Simulation summary

Formula  Case  Functional  Sphere-integrated magnetic moment on the W after 173.84 fs [μB]  Sphere-integrated magnetic moment on the W after 231.03 fs [μB]  Sphere-integrated magnetic moment on the W after 303.81 fs [μB]
bare WC(0001), ending in W  recoil ejection of W from the surface, kick along the outward normal to the W atom, which has 3 W-C bonds to the surface and is outermost, 0.88 nm² cell at 0 K, one trajectory after a recoil of 13.21 eV  r2SCAN molecular dynamics  4.38  4.48  4.51